* W impurity in a Σ13 [001](510) symmetric tilt boundary of BCC Mo, on Mo sites, solute coverage 1.32 atoms/nm²: r2SCAN (remark: the solute's site lies off the boundary plane) shortest W-Mo distance 2.64 Å, Bader charge of the W solute -0.16 e, expansion normal to the boundary, relative to the clean one 0.00 Å